Calculated properties

When TaWNb2O8 (space group Pmmm) is calculated with GGA-PBEsol, the density is 8.165 g/cm³, the mean distance to the nearest neighbour is 2.002 Å, the lattice constant a is 2.821 Å, the lattice constant b is 6.980 Å, the lattice constant c is 7.008 Å and the mean distance from the Ta site to its 6 nearest neighbours is 2.042 Å.

When Y2TiAlO6 (space group P4/mmm) is calculated with GGA-PBE, the density is 5.251 g/cm³, the mean distance to the nearest neighbour is 2.027 Å, the lattice constant a is 3.805 Å, the lattice constant c is 7.614 Å and the mean distance from the Y site to its 12 nearest neighbours is 2.692 Å.

We ran GGA-PBEsol on GaBSb2 (space group P3m1) and found that its density is 5.913 g/cm³, its mean distance to the nearest neighbour is 2.395 Å, its lattice constant a is 3.965 Å, its lattice constant c is 13.37 Å and its mean distance from the Sb site to its first shell of neighbours is 2.443 Å.

When Sn8AgNi (space group C222) is calculated with GGA-PBEsol, the density is 7.862 g/cm³, the mean distance to the nearest neighbour is 2.711 Å, the lattice constant a is 6.408 Å, the lattice constant b is 11.44 Å, the lattice constant c is 6.430 Å and the mean distance from the Ag site to its 8 nearest neighbours is 2.881 Å.

When ZrSiS4 (space group R-3m) is calculated with r²SCAN, the density is 3.855 g/cm³, the mean distance to the nearest neighbour is 2.450 Å, the lattice constant a is 4.587 Å, the lattice constant c is 17.55 Å and the mean distance from the Si site to its 8 nearest neighbours is 2.550 Å.

When WTiGe2Si2 (space group P4mm) is calculated with r²SCAN, the density is 8.236 g/cm³, the mean distance to the nearest neighbour is 2.667 Å, the lattice constant a is 3.259 Å, the lattice constant c is 8.222 Å and the mean distance from the Ti site to its 10 nearest neighbours is 2.709 Å.

We ran GGA-PBEsol on SrPbZrRuO6 (space group Pmmm) and found that its density is 7.452 g/cm³, its mean distance to the nearest neighbour is 2.146 Å, its lattice constant a is 4.006 Å, its lattice constant b is 5.638 Å, its lattice constant c is 5.753 Å and its mean distance from the Pb site to its 12 nearest neighbours is 2.853 Å.

We ran GGA-PBEsol on ordered Hg0.5Zn0.5Se (space group P3m1) and found that its density is 6.876 g/cm³, its mean distance to the nearest neighbour is 2.503 Å, its lattice constant a is 4.146 Å, its lattice constant c is 6.878 Å and its mean distance from the Se site to its 4 nearest neighbours is 2.557 Å.